Simulation summary

When O2 adsorbed on Rh(211) with an O precoverage of 7.5 nm⁻² (1.07 nm² of surface per periodic cell) is calculated with optB88-vdW//rev-vdW-DF2 (remark: the same calculation in rev-vdW-DF2 missed its lab check on clean surfaces; an adsorbed state may be short-lived; it may split as it lands), the change in adsorption energy from the clean surface (positive if weaker) is 0.99 eV.

We ran RPBE//rev-vdW-DF2 on H2O adsorbed on Ru(0001) already carrying 5.9 C2H5 adsorbates per square nanometre (1.02 nm² of surface per periodic cell) (remark: the same calculation in rev-vdW-DF2 missed its lab check on clean surfaces; it binds differently on the clean surface) and found that its change in adsorption energy from the clean surface (positive if weaker) is 0.18 eV.

When Ru(EtCp)2 adsorbed on Al-terminated RuAl(100) precovered with 13.6 H per nm² (1.61 nm² cell) is calculated with optB88-vdW//rev-vdW-DF2 (remark: the same calculation in rev-vdW-DF2 missed its lab check on clean surfaces; it binds differently on the clean surface), the change in adsorption energy from the clean surface (positive if weaker) is -0.86 eV.

We ran rev-vdW-DF2 on atomic H adsorbed on Al-terminated θ-CuAl2(001) precovered with 13.7 H per nm² (1.83 nm² of surface per periodic cell) (remark: this method missed its lab check on clean surfaces; the surface itself rearranges; may include a further rebuilding of the surface; the clean surface's cell may differ in width) and found that its change in adsorption energy from the clean surface (positive if weaker) is 0.02 eV.

When atomic Cl adsorbed on Ni/Si-terminated NiSi(111) precovered with 1.9 (EtCp) per nm² (1.54 nm² of surface per periodic cell) is calculated with RPBE//rev-vdW-DF2 (remark: the same calculation in rev-vdW-DF2 missed its lab check on clean surfaces; the clean surface's cell may differ in width), the change in adsorption energy from the clean surface (positive if weaker) is -0.10 eV.

We ran RPBE//rev-vdW-DF2 on SiHI2 on Si-terminated tetragonal WSi2(112) in the presence of preadsorbed iodine (5.6 × 10¹⁴ atoms/cm²) (1.24 nm² of surface per periodic cell) (remark: the same calculation in rev-vdW-DF2 missed its lab check on clean surfaces; the surface itself rearranges; the layer rearranges into a higher form than its reference, and a lower one may exist; an adsorbed state may be short-lived; the layer has a lower arrangement that the search missed; may include a further rebuilding of the surface) and found that its change in adsorption energy from the clean surface (positive if weaker) is 2.29 eV.

We ran rev-vdW-DF2 on SiH4 adsorbed on Si-terminated tetragonal MoSi2(112) precovered with 3.6 (Cp) per nm² (1.65 nm² of surface per periodic cell) (remark: this method missed its lab check on clean surfaces; the search may have missed a lower arrangement of the layer; the clean surface's cell may differ in width) and found that its change in adsorption energy from the clean surface (positive if weaker) is 0.01 eV.

When OH(ads) on Ir(211) precovered with cyclopentadienyl (Cp) groups at 1.6 per nm² (1.82 nm² of surface per periodic cell) is calculated with RPBE//rev-vdW-DF2 (remark: the same calculation in rev-vdW-DF2 missed its lab check on clean surfaces; the clean surface's cell may differ in width), the change in adsorption energy from the clean surface (positive if weaker) is 0.11 eV.

When AlH3(N(CH3)3) adsorbed on Mo(110) precovered with 2.3 acac per nm² (1.75 nm² cell, acac: acetylacetonate) is calculated with RPBE//rev-vdW-DF2 (remark: the same calculation in rev-vdW-DF2 missed its lab check on clean surfaces; it may split as it lands; an adsorbed state may be short-lived; the layer has a lower arrangement that the search missed; the clean surface's cell may differ in width), the change in adsorption energy from the clean surface (positive if weaker) is 1.32 eV.

We ran r2SCAN+rVV10//rev-vdW-DF2 on TiF4/F-covered γ-TiAl(110) (Al-terminated, 17.5 F/nm²) (1.37 nm² of surface per periodic cell) (remark: the same calculation in rev-vdW-DF2 missed its lab check on clean surfaces; the surface itself rearranges; the layer rearranges into a lower form than its reference; an adsorbed state may be short-lived; the layer has a lower arrangement that the search missed; the search may have missed a lower arrangement of the layer; may include a further rebuilding of the surface; the slab's lower magnetic state isn't used; it binds differently on the clean surface) and found that its change in adsorption energy from the clean surface (positive if weaker) is 2.46 eV.

We ran RPBE//rev-vdW-DF2 on SiHCl3 on Ru/Si-terminated CsCl-type RuSi(110) precovered with 7.2 Cl atoms per square nanometre (0.97 nm² of surface per periodic cell) (remark: the same calculation in rev-vdW-DF2 missed its lab check on clean surfaces; an adsorbed state may be short-lived; it may split as it lands; it binds differently on the clean surface) and found that its change in adsorption energy from the clean surface (positive if weaker) is -0.29 eV.

When SiHI2 adsorbed on Co/Si-terminated CoSi(100) precovered with 1.3 iPr-amd per nm² (1.56 nm² cell, iPr-amd: N,N'-diisopropylacetamidinate) is calculated with optB88-vdW//rev-vdW-DF2 (remark: the same calculation in rev-vdW-DF2 missed its lab check on clean surfaces; a bond is so stretched that an adsorbate may be little more than its pieces; the clean surface's cell may differ in width), the change in adsorption energy from the clean surface (positive if weaker) is -0.06 eV.

We ran rev-vdW-DF2 on Co(acac)3 adsorbed on Si-terminated CoSi2(111) precovered with 4.0 CH3 per nm² (1.49 nm² cell, acac: acetylacetonate) (remark: this method missed its lab check on clean surfaces; it binds differently on the clean surface) and found that its change in adsorption energy from the clean surface (positive if weaker) is 0.18 eV.

When MoO2Br2 adsorbed on the Si-terminated Mo3Si(110) surface pre-covered by 7.4 Br nm⁻² (1.35 nm² of surface per periodic cell) is calculated with rev-vdW-DF2 (remark: this method missed its lab check on clean surfaces; it may split as it lands; it binds differently on the clean surface), the change in adsorption energy from the clean surface (positive if weaker) is 3.02 eV.

When the Al(CH3)3 adsorbate on the Al3Sc(111) slab with mixed Al–Sc termination and a pre-existing Br adlayer of 7.7 atoms/nm² (1.16 nm² of surface per periodic cell) is calculated with rev-vdW-DF2 (remark: this method missed its lab check on clean surfaces; it binds differently on the clean surface), the change in adsorption energy from the clean surface (positive if weaker) is 0.61 eV.

We ran RPBE//rev-vdW-DF2 on SiH2I adsorbed on Si-terminated NbSi2(10-12) precovered with 6.5 Br per nm² (1.53 nm² cell) (remark: the same calculation in rev-vdW-DF2 missed its lab check on clean surfaces; the surface itself rearranges; the layer rearranges into a higher form than its reference, and a lower one may exist; a bond is so stretched that an adsorbate may be little more than its pieces; the clean surface was searched harder than the layer) and found that its change in adsorption energy from the clean surface (positive if weaker) is 1.54 eV.